LDA gives Ni4PtFe3 (C2/m, #12) a total magnetic moment per atom of 1.3 μB/atom.

HSE06+D3 gives C7H9NO2Se (P1, #1) a computed direct band gap of 5.221 eV.